According to r2SCAN+D3(BJ)-ATM, the (010) surface of InGa4AlN6 [Cm] (9.8 Å film) has a specific surface energy of 2.01 J/m2.
At the PBEsol level, the (010) face of Nb2SnS [Imm2, No. 44] (d_slab = 3.5 Å) shows a specific surface energy of 1.57 J/m2.
According to LDA (VWN), the (100) surface of TiSi [Cmmm] (10.9 Å film) (remark: doubtful: it includes the strain energy of another functional's geometry) has a specific surface energy of 2.02 J/m2.
According to PBEsol, the (010) face of NiAl3 [C2/m, No. 12] (d_slab = 6.9 Å) has a specific surface energy of 1.35 J/m2.
According to r2SCAN, the (100) face of BaAl4 [I4/mmm, No. 139] (d_slab = 6.9 Å) (remark: doubtful: it includes the strain energy of another functional's geometry) has a specific surface energy of 0.88 J/m2.
At the PBE level, the (11-20) face of AgHF2 [R-3m, No. 166] (d_slab = 7.4 Å) (remark: doubtful: it includes the strain energy of another functional's geometry) shows a specific surface energy of 0.15 J/m2.
At the r2SCAN level, the (110) face of cubic K2SiF6 [Fm-3m, No. 225] (d_slab = 11.7 Å) (remark: doubtful: it includes the strain energy of another functional's geometry) shows a specific surface energy of 0.22 J/m2.
According to r2SCAN, the (010) surface of TaAsP [C2/m] (8.3 Å film) has a specific surface energy of 1.89 J/m2.
At the PBE+D3(BJ) level, the (100) face of Ag2CuIn [I-4m2, No. 119] (d_slab = 8.1 Å) (remark: doubtful: it includes the strain energy of another functional's geometry) shows a specific surface energy of 1.34 J/m2.
According to PW91, the (10-10) surface of Hf2ZrC3 [P-3m1] (11.4 Å film) (remark: doubtful: it includes the strain energy of another functional's geometry) has a specific surface energy of 3.82 J/m2.
At the PET-OMAD-S (machine-learned potential) level, the (11-20) surface of MgCdS2 [P3m1] (4.1 Å film) shows a specific surface energy of 0.43 J/m2.
At the PET-OMAD-S (machine-learned potential) level, the (110) face of B3 MgO (d_slab = 9.6 Å) shows a specific surface energy of 1.44 J/m2. Measurements on MgO (phase not stated) find a surface energy of 1.2 J/m² (single crystal, effective cleavage initiation energy, approximate mean, precracked and tested at 77 K, double-cantilever beam cleavage).
According to PBEsol, the (110) surface of TaNbC2 [P4/mmm] (4.4 Å film) has a specific surface energy of 1.90 J/m2.
At the PBE level, the (0001) face of corundum-type Ti2O3 (d_slab = 7.0 Å) shows a specific surface energy of 1.54 J/m2.
According to PBEsol, the (11-20) face of Cu2ZrWO6 [R-3, No. 148] (d_slab = 5.2 Å) has a specific surface energy of 0.59 J/m2.
At the r2SCAN level, the (100) face of t-ZrO2 (d_slab = 21.7 Å) shows a specific surface energy of 1.35 J/m2. When ZrO2 (tetragonal, P42/nmc) is measured, the mean surface energy is 0.9 J/m² (nanostructure, surface enthalpy, nanocrystalline samples, area from XRD crystallite size, oxide melt solution calorimetry).
At the PET-OMat-S (machine-learned potential) level, the (001) face of orthorhombic Ta3N5 (d_slab = 20.7 Å) shows a specific surface energy of 1.64 J/m2.
According to BLYP, the (010) face of CoWP [Pnma, No. 62] (d_slab = 5.6 Å) (remark: doubtful: it includes the strain energy of another functional's geometry) has a specific surface energy of 1.86 J/m2.
According to PBEsol, the (11-20) face of RuPt [P-6m2, No. 187] (d_slab = 8.2 Å) has a specific surface energy of 2.71 J/m2.
According to PET-OMAD-S (machine-learned potential), the (11-20) surface of InAlP2 [R3m] (4.0 Å film) has a specific surface energy of 0.68 J/m2.
According to PBE, the (001) face of rock-salt SnSe (d_slab = 6.0 Å) has a specific surface energy of 0.08 J/m2.
At the PBEsol level, the (100) face of Sc5InN6 [C2/m, No. 12] (d_slab = 9.5 Å) shows a specific surface energy of 2.78 J/m2.
According to PET-OMat-S+D3(BJ) (machine-learned potential), the (110) surface of zinc-blende GaSb [F-43m] (12.8 Å film) has a specific surface energy of 0.67 J/m2.
According to PBEsol, the (100) face of TiNbGe2 [Cmmm, No. 65] (d_slab = 7.2 Å) has a specific surface energy of 1.97 J/m2.
According to r2SCAN, the (110) face of gamma''-FeN (d_slab = 6.0 Å) (remark: doubtful: it includes the strain energy of another functional's geometry) has a specific surface energy of 1.74 J/m2.
According to PBE, the (010) face of Na4SbVAs4 [I222, No. 23] (d_slab = 14.0 Å) has a specific surface energy of 0.46 J/m2.
At the MACE-MPA-0 (machine-learned potential) level, the (010) face of In2Te2S [Cm, No. 8] (d_slab = 8.5 Å) shows a specific surface energy of 0.15 J/m2.
According to LDA, the (110) surface of chalcopyrite ZnSiP2 [I-42d] (7.6 Å film) (remark: doubtful: it includes the strain energy of another functional's geometry) has a specific surface energy of 1.08 J/m2.
At the RPBE level, the (110) surface of LiAgCl2 [P4/mmm] (10.7 Å film) (remark: doubtful: it includes the strain energy of another functional's geometry) shows a specific surface energy of -0.09 J/m2.
According to PET-OMAD-S (machine-learned potential), the (001) face of InCl [Cmcm, No. 63] (d_slab = 20.3 Å) has a specific surface energy of 0.18 J/m2.
At the PET-OMat-S (machine-learned potential) level, the (110) surface of YInN2 [P4/mmm] (9.5 Å film) shows a specific surface energy of 0.78 J/m2.
According to rSCAN, the (110) face of VAu4 [I4/m, No. 87] (d_slab = 13.8 Å) (remark: doubtful: it includes the strain energy of another functional's geometry) has a specific surface energy of 1.11 J/m2.